Comparing methods with experiment: density

Na2FeC5N6H4O3 (Pnnm): calculated: GGA-PBEsol 1.742 g/cm³ | expt.: 1.72 g/cm³ (288 to 298 K); 1.687 g/cm³ (orthorhombic, 298 K); 1.6803 g/cm³ (290 K); 1.76 g/cm³ (X-ray density)
NaBa4Sb3O12 (Im-3m): calculated: GGA-PBE 6.33 g/cm³; HSE 6.59 g/cm³; r²SCAN+rVV10 6.64 g/cm³; r²SCAN 6.56 g/cm³ | expt.: 6.65 g/cm³ (cubic)
BiTh2N2 (I4/mmm): calculated: HSE 10.01 g/cm³; r²SCAN 9.94 g/cm³; GGA-PBE 9.89 g/cm³; GGA-PBEsol 10.32 g/cm³; r²SCAN+rVV10 10.1 g/cm³ | expt.: 10.3 g/cm³ (U2N2Sb type, body-centered tetragonal, X-ray density)
La4O4Se3 (Amm2): calculated: HSE06+D3 6.41 g/cm³; HSE 6.14 g/cm³; GGA-PBE 6.05 g/cm³; GGA-PBEsol 6.337 g/cm³; r²SCAN 6.1 g/cm³ | expt.: 6.19 g/cm³ (single crystal, directly measured density); 6.1 g/cm³ (single crystal, X-ray diffraction)